Simulation summary

We ran r²SCAN molecular dynamics on a struck Sb lattice atom in GaSb in #216 (bonded to 4 Ga, 144-atom cell at 0 K, kicked along [1 0.08 0.09], 55° from pointing at a bonded neighbour, on a line that passes 1.6 Å from the Ga atom 4.8 Å ahead) (remark: not checked against measurements) and found that its energy stored in the relaxed damage (after a recoil of 14.3 eV) is 1.40 eV, its energy stored in the relaxed damage (after a recoil of 15.7 eV) is 6.72 eV and its energy stored in the relaxed damage (after a recoil of 17.2 eV) is 6.50 eV. We ran detailed balance with unit sticking on RPBE//rev-vdW-DF2 on SiH3OC(CH3)(CHC(CH3)(O)) adsorbed on Ni/Si-terminated NiSi(010) (axes b < a < c) (remark: the same calculation in rev-vdW-DF2 missed its lab check on binding energies; a lower, chelated state may have been missed) and found that its log10 of the desorption rate constant in s⁻¹ (200 °C) is 10.2, its log10 of the desorption rate constant in s⁻¹ (300 °C) is 12.2 and its log10 of the desorption rate constant in s⁻¹ (400 °C) is 13.6. We ran r²SCAN on r²SCAN+rVV10 geometries on a C atom (bonded to 2 H, N and C; C-N 1.45 Å, C-C 1.53 Å) of intact adsorbed Hf(NEtMe)4 on bare TiN(100) (coverage 0.56 per nm²) (remark: the hole is probably overscreened in this small cell; a charge-transfer final state, so the main line may lie higher) and found that its Bader charge of C (with the core hole, counting its charge) is -0.74 e and its adsorbate's gain of Bader electrons with the core hole (which overstates the charge transfer) is 0.69. When the point defect Cr_Ga in CuAu-type GaInAs2 (net spin 3 μB at charge 0 and 4 μB at charge -1) is calculated with r²SCAN + one-dimensional multiphonon theory with HSE06 coupling (remark: one charge would lose its carrier to a band; from an extrapolated curve; other routes probably dominate; such values missed their lab check badly, and real capture can be far faster), the direct multiphonon capture cross-section at 300 K (hole capture at charge -1) is 1.5e-16 cm². When gaseous Mg(NH2)(OiPr) (name: amido(isopropoxo)magnesium) is calculated with binary-encounter-Bethe (BEB) theory on G0W0 levels//ωB97X-D3(BJ) (remark: not checked against measurements), the electron energy at the peak of the ionization cross section is 72 eV. When an O atom (bonded to 3 Zn; 2.80 Å from the defect) at an O vacancy holding two H (charge 0; as two H on metals; the missing O was bonded to 1 Ga and 3 Zn; nearest metals Zn at 1.6 Å, Ga at 2.0 Å, Zn at 2.2 Å, Zn at 2.3 Å and Ga at 3.3 Å) in a-Ga-Zn-O (cation ratio Ga:Zn = 1:5) is calculated with DFT (r2SCAN) (remark: such values missed their lab check; a learned potential made the glass), the quadrupole coupling C_Q of ¹⁷O is 4.35 MHz and the field-gradient asymmetry η is 0.10. We ran r²SCAN+rVV10 on a surface Si atom (bonded to 3 N, and to Si of the adsorbate; 0.2 Å below the adsorbate-free surface's top heavy atom) beside reacted Si2H6 (split into SiH2 (on N and Si), H (on Si) and SiH3 (on N and Si)) on bare (0001) β-Si3N4 (coverage 0.67 per nm²) (remark: the surface is metastable, as it has a lower form; other products may be lower) and found that its shortest bond length Si-N is 1.74 Å, its longest bond length Si-N is 1.80 Å and its bond length Si-Si (to the adsorbate) is 2.36 Å. When the reaction Ru(acac)2(CO)2* → Ru(CH3C(O)CC(CH3)O)(acac)(CO)2* + H* on Al-terminated RuAl(100) precovered with 2.5 CH3 per nm² (1.61 nm² cell, acac: acetylacetonate) is calculated with harmonic transition-state theory on rev-vdW-DF2 (remark: this method missed its lab check on clean surfaces' barriers; the barrier may be far too high, as the path may not begin at the reactant's lowest pose; any barrier to entering the layer is left out; may be too fast, as any rise to the separated fragments isn't counted), the log10 of the reaction probability per collision from the gas (300 °C, if the layer doesn't block it) is 0.0. We ran optB88-vdW//rev-vdW-DF2 on the reaction Zr(CH3CH(CH2)CH3)F3* + H* → ZrF3* + CH3CH(CH3)CH3* on Al-terminated D023-ZrAl3(110) (remark: this method puts whole depositions too far uphill) and found that its reaction energy (each species adsorbed separately) is 0.31 eV. When the cleavage of the Sc-O bond in Sc(OH)2(H2O)-OSi(OH)3 (a model cluster for Sc silicate) by aqueous H3PO4 (3 further explicit waters, etchant at 1 mol/L, a path on which the metal first binds the new group) is calculated with ωB97M-V/C-PCM//B3LYP-D4 (remark: this method missed its lab check; the change with temperature is unreliable; the metal has fewer neighbors than in many solids, so may react far more easily than its film; the metal may hold too few waters; ωB97M-V's barriers on metals are below measured ones; forms with a further bridge, which can be much lower, were left out), the log10 of the Eyring rate per bond in s⁻¹ (80 °C, 1 mol/L of etchant) is 4.8 and the log10 of the Eyring rate per bond in s⁻¹ (160 °C, 1 mol/L of etchant) is 6.2. We ran RPBE on r²SCAN geometries on vacancy-mediated migration of titanium in ZrB2 in #191 (on Zr's site, paired with a vacancy of Zr, rich limits set by the pure elements or spontaneous vacancies, ignoring other compounds) (remark: the same calculation in r2SCAN missed its lab check; may not be converged with the cell's size; diffusion in real samples may be far faster) and found that its activation energy of diffusion with equilibrium vacancies (Zr-rich) is 10.62 eV and its activation energy of diffusion with equilibrium vacancies (B-rich) is 7.63 eV. We ran r²SCAN+rVV10 on initially bare Cu2O(111), after replacing 4.8 O per nm² by 2 Cl each (1.24 nm² cell) (remark: a rebuilt layer, which a real surface needn't reach) and found that its highest occupied level of the slab's upper half (relative to vacuum) is -5.89 eV and its lowest unoccupied level of the slab's upper half (relative to vacuum) is -4.48 eV.